DFT results

Within DD-PBE0 on HSE06 geometries, substitutional Hf on the Ga site (Hf_Ga) in zinc-blende gallium monoarsenide (F-43m) (charge 0, spin 1/2, about D2 symmetry, nucleus: As with 4 Ga at 2.44 to 2.46 Å, 6.23 Å from the atom with the most spin, mean of 4 alike) is found to have a quadrupole coupling eQVzz/h of ⁷⁵As of -5.14 MHz and a net spin on the atom (in its Voronoi cell) of 0.006 electrons.